La2CoAl8 [No. 65], Ga substituting for Al (Ga_Al) (site 3 of 3), sublattice concentration 1/24 | HSE06 | near-Fermi-level density of states (DOS, window half-width ≈ 0.4 eV) 0.275 states/eV per atom
ZnSb2 [P21/c], (100) surface, 9.8 Å film | HSEsol+SOC (remark: doubtful: it includes the strain energy of another functional's geometry) | γ_surf 0.3 J m⁻²
Ti2Ag(100) [No. 139], thickness t = 4.4 Å | EAM (force field) | γ_surf 1.4 J m⁻²
LaY4P5(001) [No. 71], thickness t = 10.0 Å | HSE06 | theoretical energy band gap 0.0 eV
SnPb4Si [No. 8] | r2SCAN | E_form 0.2 eV per atom
Lu5Sn3O [No. 69], N substituting for O (N_O), sublattice concentration 1/4 | r2SCAN | near-Fermi-level density of states (DOS, window half-width ≈ 0.4 eV) 0.513 states/eV per atom
Pd5Ag4 [No. 139] | HSE06 | near-Fermi-level density of states (DOS, window half-width ≈ 0.2 eV) 0.365 states/eV per atom
MgZn4Se5 [I-4], neutral Se vacancy (next to 1 Mg and 3 Zn), 30-atom cell, from the pure elements | r2SCAN+D3(BJ) | E_form 4.0 eV
TaNi2P2, (11-20) surface slab, about 15 Å thick, orientation given in the ordered crystal's axes, with ruthenium in place of the outermost nickel | r2SCAN | WF 4.6 eV
ScZrGa4(010) [No. 44], thickness t = 13.1 Å | HSE12 | theoretical energy band gap 0.0 eV
Ga4Al3N7 [No. 8] | HSE06 | theoretical largest energy gap near the Fermi level 3.992 eV | theoretical energy gap between occupied and unoccupied states 3.992 eV
IrCo2Al, (110) surface slab, thickness: approx. 7 Å | HSE06 (remark: doubtful) | WF 4.2 eV